First-principles data

amorphous InGaZnO4 (cooled at 3 K/ps), O atom (bonded to 1 In and 2 Ga at 1.86 to 2.11 Å), defect-free, quenched sample 7 by LAK on r2SCAN geometries (remark: such values missed their lab check; a learned potential made the glass) -> NQCC C_Q for ¹⁷O 5.38 MHz
amorphous In-Ga-Zn oxide (In:Ga:Zn = 2:2:1), O atom (bonded to 2 In, 1 Ga and 1 Zn; 3.99 Å from the defect) at interstitial H (charge -1; as H on metal; nearest metals Zn at 1.9 Å, In at 1.9 Å, In at 2.1 Å, In at 3.2 Å and In at 3.3 Å) by LAK on r2SCAN geometries (remark: such values missed their lab check; a learned potential made the glass; usually not the lowest form at this charge) -> NQCC C_Q for ¹⁷O -2.85 MHz
amorphous In-Ga-O with In:Ga = 1:2, O atom (bonded to 2 In and 1 Ga; 3.69 Å from the defect) at interstitial H (charge -1; as H on metal; nearest metals Ga at 1.5 Å, Ga at 2.2 Å, Ga at 2.8 Å, Ga at 3.1 Å and Ga at 3.7 Å) by DFT-r2SCAN (remark: such values missed their lab check; a learned potential made the glass; usually not the lowest form at this charge; includes a lasting rearrangement of the glass) -> NQCC C_Q for ¹⁷O 4.40 MHz, asymmetry parameter η of the electric field gradient tensor 0.56
a-InGaZnO (In:Ga:Zn = 2:1:3), O atom (bonded to 2 In, 1 Ga and 1 Zn; 3.57 Å from the defect) at an O vacancy holding one H (charge +1; as H on metal; the missing O was bonded to 2 In and 2 Zn; nearest metals In at 1.9 Å, Zn at 1.9 Å, In at 2.4 Å, Zn at 2.4 Å and Zn at 3.7 Å) by DFT-r2SCAN (remark: such values missed their lab check; a learned potential made the glass) -> NQCC C_Q for ¹⁷O -1.94 MHz, asymmetry parameter η of the electric field gradient tensor 0.77
amorphous In-Ga-O with In:Ga = 1:1, O atom (neighbours Ga at 1.97 Å (which has 3 O), Ga at 1.98 Å (6 O), In at 2.08 Å (5 O), Ga at 2.28 Å (5 O); 2.54 Å from the defect) at an O vacancy holding two H (charge 0; as two H on metals; the missing O was bonded to 1 In and 2 Ga; nearest metals Ga at 1.9 Å, Ga at 2.0 Å, In at 2.2 Å, In at 3.5 Å and Ga at 3.7 Å) by LAK on r2SCAN geometries (remark: such values missed their lab check; a learned potential made the glass) -> NQCC C_Q for ¹⁷O 3.76 MHz, asymmetry parameter η of the electric field gradient tensor 0.84
a-InGaZnO (In:Ga:Zn = 10:1:1), O atom (bonded to 2 In and 2 Ga; 3.37 Å from the defect) at interstitial H (charge -1; as H on metal; nearest metals In at 1.8 Å, In at 2.7 Å, In at 2.7 Å, In at 3.1 Å and In at 3.1 Å) by LAK on r2SCAN geometries (remark: such values missed their lab check; a learned potential made the glass; usually not the lowest form at this charge; the sign means little, as η is near 1) -> NQCC C_Q for ¹⁷O 1.36 MHz
a-InGaZnO (In:Ga:Zn = 5:1:3), O atom (bonded to 4 In; 3.03 Å from the defect) at interstitial H (charge -1; as a hydroxyl; nearest metals Ga at 2.4 Å, Ga at 2.6 Å, Zn at 2.6 Å, In at 2.7 Å and In at 2.8 Å) by LAK on r2SCAN geometries (remark: such values missed their lab check; a learned potential made the glass; it may ionize in a larger cell; metals trap two of the electrons, and in HSE06 such forms are almost never as stable as charge +1; includes a lasting rearrangement of the glass; the sign means little, as η is near 1) -> NQCC C_Q for ¹⁷O 1.34 MHz
a-InGaZnO (In:Ga:Zn = 2:1:2), O atom (bonded to 3 In and 1 Zn; 3.05 Å from the defect) at an O vacancy holding one H (charge -1; as H on metal; the missing O was bonded to 2 In, 1 Ga and 1 Zn; nearest metals Zn at 1.9 Å, In at 2.0 Å, In at 2.5 Å, Ga at 2.6 Å and Zn at 3.2 Å) by LAK on r2SCAN geometries (remark: such values missed their lab check; a learned potential made the glass; metals trap two of the electrons, and in HSE06 such forms are almost never as stable as charge +1) -> NQCC C_Q for ¹⁷O 2.17 MHz
a-InGaZnO (In:Ga:Zn = 1:1:4), O atom (bonded to 1 In, 1 Ga and 2 Zn; 3.24 Å from the defect) at interstitial H (charge +1; as a hydroxyl; nearest metals Zn at 2.3 Å, Ga at 2.4 Å, Ga at 2.7 Å, Zn at 2.8 Å and Zn at 3.2 Å) by DFT-r2SCAN (remark: such values missed their lab check; a learned potential made the glass; includes a lasting rearrangement of the glass) -> NQCC C_Q for ¹⁷O 2.21 MHz, asymmetry parameter η of the electric field gradient tensor 0.14
amorphous In-Zn oxide (In:Zn = 1:3), O atom (bonded to 2 In and 2 Zn; 2.69 Å from the defect) at interstitial H (charge -1; as a hydroxyl; nearest metals In at 2.3 Å, Zn at 2.4 Å, Zn at 2.6 Å, In at 2.7 Å and Zn at 2.7 Å) by DFT-r2SCAN (remark: such values missed their lab check; a learned potential made the glass; it may ionize in a larger cell; metals trap two of the electrons, and in HSE06 such forms are almost never as stable as charge +1) -> NQCC C_Q for ¹⁷O 2.61 MHz, asymmetry parameter η of the electric field gradient tensor 0.72
a-InGaZnO (In:Ga:Zn = 1:1:2), O atom (bonded to 1 In and 2 Ga; 2.73 Å from the defect) at an O vacancy holding one H (charge +1; as H on metal; the missing O was bonded to 1 In, 1 Ga and 2 Zn; nearest metals Zn at 1.9 Å, Ga at 1.9 Å, In at 2.2 Å, Zn at 2.4 Å and In at 3.4 Å) by DFT-r2SCAN (remark: such values missed their lab check; a learned potential made the glass) -> NQCC C_Q for ¹⁷O 4.89 MHz, asymmetry parameter η of the electric field gradient tensor 0.80
amorphous In-Zn-O with In:Zn = 1:1, O atom (bonded to 3 In and 1 Zn; to 2 In and 2 Zn without the defect; 2.68 Å from the defect) at an O vacancy holding one H (charge -1; as H on metal; the missing O was bonded to 2 In and 1 Zn; nearest metals In at 1.6 Å, In at 1.8 Å, Zn at 2.3 Å, In at 3.2 Å and In at 3.3 Å) by LAK on r2SCAN geometries (remark: such values missed their lab check; a learned potential made the glass; the structure isn't a minimum in HSE06; it may ionize in a larger cell; metals trap two of the electrons, and in HSE06 such forms are almost never as stable as charge +1) -> NQCC C_Q for ¹⁷O 2.33 MHz
amorphous Ga-Zn-O with Ga:Zn = 2:1, O atom (bonded to 3 Ga; 3.22 Å from the defect) at an O vacancy (charge +2; the missing O was bonded to 2 Ga and 1 Zn; nearest metals Zn at 2.6 Å, Ga at 2.9 Å, Ga at 3.0 Å, Ga at 3.1 Å and Ga at 3.2 Å) by LAK on r2SCAN geometries (remark: such values missed their lab check; a learned potential made the glass) -> NQCC C_Q for ¹⁷O 5.44 MHz
a-InGaZnO (In:Ga:Zn = 1:2:1), O atom (bonded to 2 In and 1 Ga; 2.65 Å from the defect) at an O vacancy holding one H (charge +1; as H on metal; the missing O was bonded to 3 Ga; nearest metals Ga at 1.9 Å, Ga at 2.3 Å, Ga at 2.3 Å, Zn at 2.5 Å and Ga at 3.4 Å) by HSE06 on r2SCAN geometries (remark: such values missed their lab check; a learned potential made the glass) -> NQCC C_Q for ¹⁷O 5.50 MHz
amorphous In-Ga-Zn oxide (In:Ga:Zn = 2:3:1), O atom (bonded to 1 In, 1 Ga and 1 Zn; 2.93 Å from the defect) at interstitial H (charge +1; as a hydroxyl; nearest metals Ga at 2.4 Å, In at 2.6 Å, In at 2.9 Å, Zn at 3.0 Å and Ga at 3.1 Å) by DFT-r2SCAN (remark: such values missed their lab check; a learned potential made the glass; includes a lasting rearrangement of the glass) -> NQCC C_Q for ¹⁷O 5.51 MHz, asymmetry parameter η of the electric field gradient tensor 0.21
a-InGaZnO (In:Ga:Zn = 3:1:2), O atom (bonded to 1 In and 2 Ga at 1.86 to 2.11 Å), undefected host, quenched structure no. 1 by HSE06 on r2SCAN geometries (remark: such values missed their lab check; a learned potential made the glass) -> NQCC C_Q for ¹⁷O 5.58 MHz
amorphous In-Zn-O with In:Zn = 1:2, O atom (bonded to 1 In and 3 Zn; 3.69 Å from the defect) at interstitial H (charge +1; as a hydroxyl; nearest metals Zn at 2.4 Å, Zn at 2.6 Å, Zn at 2.6 Å, Zn at 2.6 Å and Zn at 2.7 Å) by HSE06 on r2SCAN geometries (remark: such values missed their lab check; a learned potential made the glass; the structure isn't a minimum in HSE06) -> NQCC C_Q for ¹⁷O 1.96 MHz
a-InGaZnO (In:Ga:Zn = 5:1:6), O atom (bonded to 1 In and 3 Zn at 1.95 to 2.20 Å), undefected host, quenched structure no. 4 by LAK on r2SCAN geometries (remark: such values missed their lab check; a learned potential made the glass) -> NQCC C_Q for ¹⁷O 3.71 MHz
a-InGaZnO (In:Ga:Zn = 4:1:1), O atom (bonded to 1 In and 2 Ga; 3.57 Å from the defect) at an O vacancy holding one H (charge -1; as H on metal; the missing O was bonded to 3 In and 1 Ga; nearest metals In at 2.2 Å, In at 2.2 Å, Ga at 2.6 Å, In at 2.9 Å and In at 3.0 Å) by DFT-r2SCAN (remark: such values missed their lab check; a learned potential made the glass; metals trap two of the electrons, and in HSE06 such forms are almost never as stable as charge +1; includes a lasting rearrangement of the glass) -> NQCC C_Q for ¹⁷O 5.36 MHz, asymmetry parameter η of the electric field gradient tensor 0.39
amorphous In-Ga-Zn oxide (In:Ga:Zn = 4:2:3), O atom (bonded to 1 In, 1 Ga and 1 Zn; 3.17 Å from the defect) at an O vacancy holding two H (charge +2; as one H on metal and a hydroxyl; the missing O was bonded to 3 In and 1 Zn; nearest metals In at 2.0 Å, Zn at 2.1 Å, In at 2.3 Å, In at 2.7 Å and Ga at 3.1 Å) by DFT-r2SCAN (remark: such values missed their lab check; a learned potential made the glass) -> NQCC C_Q for ¹⁷O 5.00 MHz, asymmetry parameter η of the electric field gradient tensor 0.40
In2O3 in the amorphous state, O atom (bonded to 4 In; to 3 In without the defect; 3.46 Å from the defect) at an O vacancy (charge +2; the missing O was bonded to 4 In; nearest metals In at 2.1 Å, In at 2.2 Å, In at 2.3 Å, In at 2.7 Å and In at 3.5 Å) by DFT-r2SCAN (remark: such values missed their lab check; a learned potential made the glass; the structure isn't a minimum in HSE06; includes a lasting rearrangement of the glass; the sign means little, as η is near 1) -> NQCC C_Q for ¹⁷O -2.21 MHz, asymmetry parameter η of the electric field gradient tensor 0.97
amorphous Ga-Zn oxide (Ga:Zn = 5:1), O atom (bonded to 3 Ga at 1.82 to 1.97 Å) (the higher in coupling of 2 such), defect-free, quenched sample 1 by DFT-r2SCAN (remark: such values missed their lab check; a learned potential made the glass) -> NQCC C_Q for ¹⁷O 6.40 MHz, asymmetry parameter η of the electric field gradient tensor 0.46